Simulation summary

formula  space group  system  functional  remark  specific surface energy [J/m2]  lab value
Ni2ZnGa  P4/mmm  (110) surface plane, 8.1 Å thick film  DFT (PBE)  doubtful: it includes the strain energy of another functional's geometry  1.14  -
Pb2Si  Imm2  (010) surface plane, 20.8 Å thick film  MS2  doubtful: it includes the strain energy of another functional's geometry  0.03  -
TiTaC2  R-3m  (10-10) surface, 3.6 Å film  DFT (PBEsol)  -  3.26  -
MoAl12  Im-3  (001) surface plane, 11.3 Å thick film  DFT (PBEsol)  -  1.35  -
Zr2Ga  I4/mcm  (101) surface plane, 8.4 Å thick film  MACE-MPA-0 (machine-learned potential)  -  1.62  -
In3AsSb2  P-3m1  (11-20) surface plane, 6.2 Å thick film  SevenNet-0 (machine-learned potential)  -  0.38  -
TiO2-II  -  (001) surface plane, 12.2 Å thick film  DFT-LDA  -  1.55  TiO2 (rutile, P42/mnm): mean surface energy 2.2 J/m² (anhydrous surface)
Ta3Ge4Si2  C2  (001) surface plane, 6.7 Å thick film  MS2  doubtful: it includes the strain energy of another functional's geometry  2.37  -
CoCuAl2  P4/mmm  (110) surface, 8.2 Å film  DFT (PBE)  -  1.55  -
CdZnO2  P3m1  (11-20) surface, 5.2 Å film  DFT (PBE)  -  0.68  -
LaIr2As2  P4/nmm  (100) surface plane, 6.5 Å thick film  PET-OMat-S (machine-learned potential)  -  0.90  -
W2Mo3  C2/m  (100) surface plane, 19.2 Å thick film  PET-MAD-S 1.6 (machine-learned potential)  -  3.28  -
Ge2BiSbTe5  Cm  (010) surface, 12.1 Å film  DFT (PBEsol)  -  0.22  -
hcp Al  P6_3/mmc  (11-20) surface plane, 4.3 Å thick film  DFT (PBEsol)  doubtful: it includes the strain energy of another functional's geometry  1.10  Al (Fm-3m): mean surface energy 1.14 J/m² (at 23-32% of melting temperature, possibly oxidized surface, void annealing)
ZrSi2-type HfSi2  -  (001) surface plane, 5.5 Å thick film  DFT (PBEsol)  -  1.86  -
L1₁-ordered PtCu  -  (10-10) surface plane, 4.7 Å thick film  DFT (PBEsol)  -  2.12  -
LuF3  P-3m1  (11-20) surface plane, 5.8 Å thick film  PET-MAD-S 1.6 (machine-learned potential)  -  0.62  -
AlN  -  (10-10) surface plane, 10.8 Å thick film  TPSS  doubtful: it includes the strain energy of another functional's geometry  2.27  -
β-Li2SO4  P2_1/c  (100) surface plane, 8.1 Å thick film  DFT-LDA  doubtful: it includes the strain energy of another functional's geometry  0.36  -
TaW2Si6  Fmmm  (001) surface plane, 20.7 Å thick film  DFT (PBE)  -  2.23  -
rock-salt BaO  Fm-3m  (001) surface, 8.4 Å film  DFT (PBEsol)  -  0.41  -
GaP  -  (110) surface plane, 3.9 Å thick film  DFT (PBE)  doubtful: it includes the strain energy of another functional's geometry  0.57  surface energy 1.5 J/m² (single crystal, (110) face, indentation bend fracture)
Zn5SSe4  R3m  (11-20) surface plane, 6.0 Å thick film  PET-OMat-S (machine-learned potential)  -  0.34  -
alpha-quartz SiO2  P3_221  (0001) surface plane, 10.9 Å thick film  PBE+D4  doubtful: it includes the strain energy of another functional's geometry  2.41  SiO2 (quartz, P3121): mean surface energy 0.78 J/m² (powder)